{"compound": "2H-MoSSe", "space_group": "P63mc", "system": "+1% biaxial strain in the (0001) plane", "method": "rev-vdW-DF2", "lattice strain perpendicular to the (0001) planes [%]": -0.421}
{"compound": "BGaP2", "space_group": "P3m1, No. 156", "system": "+1% biaxial strain in the (0001) plane", "method": "GGA-PBEsol", "lattice strain perpendicular to the (0001) planes [%]": -0.267}
{"compound": "InAlN2", "space_group": "P3m1", "system": "-1.6% biaxial strain in the (0001) plane", "method": "GGA-PBEsol", "lattice strain perpendicular to the (0001) planes [%]": 0.911}
{"compound": "Al2PSb", "space_group": "P3m1, No. 156", "system": "-1.5% biaxial strain in the (0001) plane", "method": "GGA-PBEsol", "lattice strain perpendicular to the (0001) planes [%]": 0.760}
{"compound": "SnSi3", "space_group": "P3m1", "system": "-1% biaxial strain in the (0001) plane", "method": "r²SCAN", "lattice strain perpendicular to the (0001) planes [%]": 0.326}
{"compound": "InN", "system": "-1.2% biaxial strain in the (0001) plane", "method": "GGA-PBEsol", "lattice strain perpendicular to the (0001) planes [%]": 0.939}
{"compound": "BeCdSSe", "space_group": "P3m1, No. 156", "system": "-2.4% biaxial strain in the (0001) plane", "method": "GGA-PBEsol", "lattice strain perpendicular to the (0001) planes [%]": 1.281}
{"compound": "α-quartz O2Si", "system": "+3% biaxial strain in the (0001) plane", "method": "GGA-PBEsol", "lattice strain perpendicular to the (0001) planes [%]": -0.302}
{"compound": "BeSeTeZn", "space_group": "P3m1, No. 156", "system": "-0.5% biaxial strain in the (0001) plane", "method": "GGA-PBEsol", "lattice strain perpendicular to the (0001) planes [%]": 0.232}
{"compound": "GeN2Zn", "space_group": "R-3m, No. 166", "system": "+2.4% biaxial strain in the (0001) plane", "method": "GGA-PBEsol", "lattice strain perpendicular to the (0001) planes [%]": -1.073}
{"compound": "211 MAX phase AlCTi2", "system": "+3% biaxial strain in the (0001) plane", "method": "GGA-PBEsol", "lattice strain perpendicular to the (0001) planes [%]": -1.308}
{"compound": "alpha-GeTe", "system": "-0.75% biaxial strain in the (0001) plane", "method": "r²SCAN", "lattice strain perpendicular to the (0001) planes [%]": 0.917}